Crystal, Case, Functional, Remark, Quadrupole coupling C_Q of ⁶⁷Zn [MHz], Field-gradient asymmetry η
amorphous InGaZnO4 of low density (4.75 g/cm³), "Zn atom (bonded to 4 O; 3.83 Å from the defect) at interstitial H (charge -1; as H on metal; nearest metals Ga at 1.6 Å, Zn at 2.4 Å, Ga at 3.3 Å, Zn at 3.4 Å and Zn at 3.5 Å)", r2SCAN, such values missed their lab check; a learned potential made the glass; usually not the lowest form at this charge, 24.1, 0.68